First-principles data

Compound, Symmetry, System, Theory, Result
In4Mn, Im-3m, -, SCAN, net magnetic moment 0.00 μB per atom
Mo3TaS6Se2, Imm2, "+2% strain along [100], no Poisson relaxation", GFN1-xTB (tight binding), density of states within about 0.4 eV of the Fermi level 0.355 states/eV per atom